Within optB88-vdW//rev-vdW-DF2, the reaction AlH2(Me-amd)* → AlH(Me-amd)* + H* on Rh(111) (Me-amd: N,N'-dimethylacetamidinate) (remark: the same calculation in rev-vdW-DF2 missed its lab check; the path may not begin at the reactant's pose; no saddle was found on the path) is found to have a maximum energy along the proposed reaction path, relative to the gas-phase reactant of -3.56 eV.

Within B2GP-PLYP-D3(BJ)//ωB97X-D3(BJ), the gas-phase dissociative electron attachment e⁻ + HfO(OH) → Hf(OH)⁻ + O (remark: not checked against measurements) is found to have a thermodynamic threshold (T = 0 K) of 7.61 eV.

Within hybrid DFT (HSE06), O-vacancy defect near the interface between Al₂O₃ and Si(001) (3.8 Å into the amorphous Al2O3 from interface 2, the lower (001) face of Si against Al2O3, at a site bonded to 3 Al, Fermi level at the VBM of Si, against O2 molecules) (remark: one site in one model; includes a wider rearrangement of the stack; not checked against measurements) is found to have a formation energy, charge state 0 of 5.88 eV.

Within r2SCAN-D4//ωB97X-D3(BJ), the gas-phase dissociative electron attachment e⁻ + InMe(NiPr2) → InMe + NiPr2⁻ (remark: not checked against measurements) is found to have a thermodynamic threshold (T = 0 K) of 0.38 eV.

gaseous Hf(MeCp)(NMe2) (name: (dimethylamido)(methylcyclopentadienyl)hafnium) was studied in PBE0-D3(BJ)//ωB97X-D3(BJ) (remark: not checked against measurements), where its anion vertical detachment energy equals 0.33 eV.

CH₃NH* decomposition to CH₂NH* + H* on the Si termination of C49-TiSi₂(021) in the a < c < b cell setting was studied in harmonic transition-state theory on RPBE//rev-vdW-DF2 (remark: the surface itself rearranges), where its log10 of the reverse reaction rate per site in s⁻¹ at unit coverages and 300 °C equals 5.3.

O vacancy with added N near the amorphous HfO₂/amorphous InGa₃Zn₂O₈ interface (a-HfO₂ side of interface 2, d = 0.1 Å) was studied in hybrid DFT (HSE06) (remark: one site in one model), where its M_tot (spin) for charge state +1 equals 0.00 μB, its shortest interatomic distance from the N atom to a bonded neighbour, O, charge state +1 equals 1.479 Å and its IAO charge on the nitrogen atom (q = +1) equals -0.78 e.

Within CCSD(T)//ωB97X-D3(BJ), dissociative electron attachment to gas-phase SiOFBr yielding SiOBr⁻ + F (remark: not checked against measurements) is found to have a thermodynamic threshold (T = 0 K) of 2.81 eV.

Off-center substitutional C at the Al site in Re₂Al [I4/mmm] was studied in RPBE + defect scattering theory (remark: not checked against measurements; spin-orbit coupling would change it), where its isotropic average of the dilute-limit defect resistivity per at.% equals 16.5 μΩ cm per at.%.

SiH₄* on bixbyite Y₂O₃(111) fluorinated to 9.3 F per nm² (coverage 0.52 × 10¹⁴ cm⁻², molecular state) was studied in r2SCAN+rVV10 (remark: not checked against measurements; one of several forms of this termination), where its energy of adsorption, negative when adsorption is favorable equals -0.39 eV.

Within r2SCAN with HSE06 band edges, the Ba_{Sn} defect in tetragonal rutile SnO₂ (at the chemical-potential limit giving the lowest formation energy, Δμ(Ba) = -5.59 eV, Δμ(Sn) = -3.41 eV (elemental references)) (remark: not checked against measurements) is found to have a defect formation energy of the +2 charge state for EF at the valence band edge of 6.13 eV, a defect formation energy of the +1 charge state for EF at the valence band edge of 7.00 eV, a defect formation energy of the 0 charge state for EF at the valence band edge of 7.41 eV, a defect formation energy of the -1 charge state for EF at the valence band edge of 8.45 eV, a defect formation energy of the -2 charge state for EF at the valence band edge of 10.41 eV and a defect formation energy E^f for a mid-gap Fermi level of 7.02 eV.

Within ωB97M-V//ωB97X-D3(BJ), the process AsOF₃(g) + e⁻ → AsOF₂(g) + F⁺(g) + 2e⁻ (remark: not checked against measurements) is found to have a thermodynamic threshold (T = 0 K) of 21.68 eV.

the gas-phase ion-pair formation e⁻ + AcOEt → CH3C(O)OCH2⁺ + CH3⁻ + e⁻ (parent molecule: ethyl acetate) was studied in PBE0-D3(BJ)//ωB97X-D3(BJ) (remark: not checked against measurements), where its thermodynamic threshold (T = 0 K) equals 11.12 eV.

The reaction P(SiH3)3(g) → P(SiH3)2* + SiH3* (dissociative adsorption; the two halves go to the two atoms of one dimer) at whichever two nearby dimer atoms give the lowest path (bare Si and bare Si) on clean Si(001)-2×1 (2.36 nm² cell) was studied in r2SCAN+rVV10, where its R(P-Si) in the transition-state geometry, new bond equals 2.27 Å, its transition-state interatomic distance of the Si–Si bond made in the reaction equals 2.63 Å, its d(P–Si) at the TS (bond cleaved) equals 2.52 Å and its lower bound on ν_imag at the transition state equals 205 cm^-1.

Within ωB97X-D3(BJ), the oxidative addition (OA) reaction between gaseous Ru(dmbd)(CO)₂ and SiH₂Cl₂ that produces gaseous Ru(SiH₂Cl)(dmbd)Cl(CO)₂ (dmbd: 2,3-dimethylbutadiene) is found to have a Hirshfeld charge of Ru in the first reactant of 0.30 e, a length of the reacting Si–Cl bond in the second reactant of 2.04 Å, a Si–Cl Mayer bond order in the second reactant (reacting bond) of 1.18 and a Hirshfeld charge on Si in the second reactant of 0.35 e.

an intact O₂ molecule in the interstitial space of amorphous In–Ga–Zn oxide (In/Ga/Zn = 3/1/1) (average over void-adjacent sites, EF = EC, referenced to gas-phase O₂) was studied in HSE06 (relaxed in HSE06) (remark: a learned potential made the glass; not checked against measurements, and a related check on crystals missed; without dispersion), where its formation energy of the defect in the 0 charge state equals 0.95 eV, its formation energy of the defect in the -1 charge state equals 0.60 eV and its formation energy of the defect in the -2 charge state equals 0.49 eV.